Computed values

Mn at a (11-23)[1-100] STGB in hcp Ru, areal solute density 1.21 atoms/nm²; r2SCAN (remark: this method missed its lab check); segregation energy from its most stable site in bulk Ru (negative if bound) (most stable site): -0.63 eV